First-principles data

We ran r2SCAN+rVV10 on Pnma Na2S5(110) on P42/mnm SnO2(100) and found that its work of separation (WoS) is 0.616 J/m², its smallest cross-interface atomic separation is 2.16 Å and its interfacial dipole shift is -1.73 eV.
When KPrTe2(0001) on a HfS2(0001) substrate is calculated with r2SCAN+rVV10, the work of separation (WoS) is 0.301 J/m², the smallest cross-interface atomic separation is 3.10 Å and the interfacial dipole shift is -2.57 eV.
We ran r2SCAN+rVV10 on YOF(0001) on a PtO2(100) substrate and found that its work of separation (WoS) is 1.14 J/m², its smallest cross-interface atomic separation is 1.98 Å and its interfacial dipole shift is -1.66 eV.
When Pb(110) on a HfGeTe4(010) substrate is calculated with r2SCAN+rVV10 (remark: this method failed a lab check: work of separation), the work of separation (WoS) is 0.429 J/m².